compound	symmetry	system	theory	remark	defect formation enthalpy ΔH_f [eV]
ordered Ge0.7Si0.3	Cm	neutral Ge vacancy (VGe) (site 2 of 7), Si-rich environment, 30 atoms per supercell	hybrid DFT (HSE06)	doubtful: it includes the strain energy of another functional's geometry	3.61
Ba3YHf2O9	P-3m1	neutral Ba vacancy (site 1 of 2), 30-atom cell, from the pure elements	hybrid DFT (HSE06)	doubtful: it includes the strain energy of another functional's geometry	10.75
Mg6CdZnO8	Cmmm	neutral interstitial H atom (H_{i}), supercell size: 32 atoms, reference: pure elements	r²SCAN+rVV10	-	3.11
Sc3RhAu2	P4/mmm	neutral Sc vacancy (VSc) (next to 4 Au, 4 Rh and 6 Sc), supercell size: 24 atoms, reference: pure elements	SCAN+rVV10	doubtful: it includes the strain energy of another functional's geometry	3.60
RbHg2InTe4	I222	neutral Hg on the In site (HgIn), supercell size: 32 atoms, reference: pure elements	DFT (LDA)	doubtful: it includes the strain energy of another functional's geometry	1.43
LaZnF5	C2/c	neutral F vacancy (VF) (site 1 of 3), supercell size: 28 atoms, reference: pure elements	hybrid DFT (HSE06)	-	6.05
RbKZnGe	Amm2	neutral Zn vacancy (VZn), supercell size: 32 atoms, reference: pure elements	PET-OMat-S (machine-learned potential)	-	1.24
MnRhAsO	P4/nmm	neutral N interstitial, 32-atom cell, from the pure elements	DFT (LDA)	doubtful: it includes the strain energy of another functional's geometry	0.84
ordered Sn0.1875Si0.8125	Cm	neutral Sn on the Si site (SnSi) (site 3 of 13), Sn-rich environment, 48 atoms per supercell	DFT (LDA)	doubtful: it includes the strain energy of another functional's geometry	0.00
Ag2CdSnS2Se2	C2	neutral Sn self-interstitial (Sn_{i}), supercell size: 32 atoms, reference: pure elements	hybrid DFT (HSE06)	doubtful: it includes the strain energy of another functional's geometry	1.73
In2Ga2S3Te	P3m1	neutral In vacancy (VIn) (site 1 of 2), supercell size: 32 atoms, reference: pure elements	r²SCAN+D4	-	3.69
In4Al3As6Sb	Cm	neutral As vacancy (VAs) (site 3 of 6), supercell size: 42 atoms, reference: pure elements	r²SCAN+rVV10	doubtful: it includes the strain energy of another functional's geometry	2.86
La2Pd2In	P4/mbm	neutral Pd-on-In antisite, 30-atom cell, from the pure elements	DFT-PBEsol	-	0.46
HfWMo2Si8	Cmmm	neutral interstitial C atom (C_{i}), supercell size: 24 atoms, reference: pure elements	BLYP	doubtful: it includes the strain energy of another functional's geometry	2.96
In6AlPSb6	P1	neutral Al on the Sb site (AlSb) (site 4 of 6), supercell size: 28 atoms, reference: pure elements	MACE-MPA-0 (machine-learned potential)	-	1.20
In6N3PAs2	Cm	neutral P on the N site (PN) (site 1 of 3), supercell size: 36 atoms, reference: pure elements	DFT-PBEsol	-	-0.71
MgSn3Zn2O6	Cm	neutral Mg on the Zn site (MgZn) (site 1 of 2), supercell size: 24 atoms, reference: pure elements	SG4	doubtful: it includes the strain energy of another functional's geometry	-2.16
Ca2MgAu	P4/mmm	neutral Mg vacancy (VMg), supercell size: 32 atoms, reference: pure elements	r²SCAN+SOC	doubtful: it includes the strain energy of another functional's geometry	0.62
YCu4Ga8	C2/m	neutral Ga vacancy (VGa) (site 3 of 4), supercell size: 26 atoms, reference: pure elements	hybrid DFT (HSE06)	doubtful: it includes the strain energy of another functional's geometry	-0.01
Hf3Zr4N7	R3	neutral Zr vacancy (VZr) (site 1 of 2), supercell size: 28 atoms, reference: pure elements	mBEEF	doubtful: it includes the strain energy of another functional's geometry	1.65
TiTaRu2	Cmmm	neutral Ru vacancy (VRu) (8-fold site), supercell size: 24 atoms, reference: pure elements	DFT-PBEsol	-	1.99
Mg3ZrPd4	P4/mmm	neutral Zr on the Pd site (ZrPd) (8-fold site), supercell size: 32 atoms, reference: pure elements	DFT-PBEsol	-	2.86
ordered Zr0.75Hf0.25O2	Pmm2	neutral Hf self-interstitial (Hf_{i}), supercell size: 24 atoms, reference: pure elements	MACE-MPA-0+D3(BJ) (machine-learned potential)	-	3.46
Zn2SnSe4	P-42m	neutral Sn self-interstitial (Sn_{i}), supercell size: 28 atoms, reference: pure elements	DFT-PBEsol	-	1.77
InGaSeTe	P3m1	neutral interstitial O atom (O_{i}), supercell size: 36 atoms, reference: pure elements	rVV10	-	-1.95
CsTiO6I	P312	neutral O vacancy, 27-atom cell, from the pure elements	hybrid DFT (HSE06)	-	1.37
In4GaP4As	I-4m2	neutral As-on-In antisite (next to 4 P), 30-atom cell, from the pure elements	BEEF-vdW	doubtful: it includes the strain energy of another functional's geometry	1.82
Al6P2As3Sb	Pmm2	neutral Al vacancy (site 6 of 6), 24-atom cell, from the pure elements	r²SCAN+D3(BJ)-ATM	-	3.23
Sn2Ge3	Cm	neutral Sn vacancy (site 4 of 4), 30-atom cell, Sn-rich	DFT (LDA)	doubtful: it includes the strain energy of another functional's geometry	3.07
Hf4Nb2Al3C3	C2/c	neutral interstitial H atom (H_{i}), supercell size: 24 atoms, reference: pure elements	DFT-PBEsol	-	-0.61
Hf2TiNi4Ge4	Immm	neutral Ni on the Ge site (NiGe) (9-fold site), supercell size: 33 atoms, reference: pure elements	DFT-PBEsol	-	1.92
MgYAgCu	F-43m	neutral Ag vacancy (VAg), supercell size: 32 atoms, reference: pure elements	hybrid DFT (HSE06)	doubtful: it includes the strain energy of another functional's geometry	0.59